DFT results

| Formula | Space group | Case | Functional | Remark | Mean distance to the closest neighbouring atom [Å] | Slab thickness between the outermost nuclei [Å] | Smallest interatomic separation [Å] |
|---|---|---|---|---|---|---|---|
| FeTeS (100) surface | Pmn2$_1$ | 5.4 Å film | GGA-PBEsol | doubtful | 2.191 | 3.819 | 2.058 |